| crystal | case | method | remark | result |
|---|---|---|---|---|
| sapphire (Al₂O₃) | (V_{O}–Mg_{Al}) defect complex, charge -1, atom: O with 3 Al at 1.81 to 1.92 Å and 1 Mg at 1.96 Å, 2.0 Å from the defect | DFT-r2SCAN | the vacancy's electrons may be shared out unevenly | ground-state partial charge on oxygen from Bader analysis -1.66 e; defect-induced change in the Bader charge on oxygen 0.01 e |
| bare Si(100) p(2×2) surface with tilted dimers | O atom (bonded to H and C) of intact adsorbed hexafluoroacetylacetone (enol), areal coverage of 0.85 per square nanometer | r2SCAN on r2SCAN+rVV10 geometries | - | Bader effective charge of oxygen in the ground state -1.16 e; QTAIM charge of O in the presence of the core hole, including the hole's charge -0.72 e; core-hole-induced increase in the adsorbate's Bader electron count (overestimates CT) 0.23 |